Simulation summary

The reaction [C8H17O3P]H* + HfCl4 → [C8H17O3P]HfCl3* + HCl at a full inhibitor layer of octylphosphonic acid (bound by OctPO3H2 → PC8H18O3* + ½ H2; 5.4 per nm²), less one molecule per cell, on bare Cu(111) (1.48 nm² cell) was studied in rev-vdW-DF2//r2SCAN+rVV10 (remark: not checked against measurements; the reference layer relaxed to a lower form; the top may be a constrained point on the way into the layer), where its transition-state energy relative to the separated reactants equals 0.86 eV. The reaction SiH(NMe2)3 → Si(NMe2)3* + H* (SiH(NMe2)3 = tris(dimethylamino)silane) at a full inhibitor layer of butanethiol (bound by BuSH → C4H9S* + ½ H2; 6.1 per nm²), less one molecule per cell, on clean (110) surface of tungsten (lateral cell area: 1.48 nm²) was studied in rev-vdW-DF2//r2SCAN+rVV10 (remark: not checked against measurements; from a constrained structure, not a true saddle; the inhibitors move aside, over an unknown barrier; the reference layer relaxed to a lower form), where its transition-state energy relative to the separated reactants equals 3.73 eV and its ΔE‡ (from the adsorbed state) equals 4.23 eV.